First-principles data

* Zr₃Hf₂S₇Se₃ (space group P3m1): revPBE0 calculated band gap 1.51 eV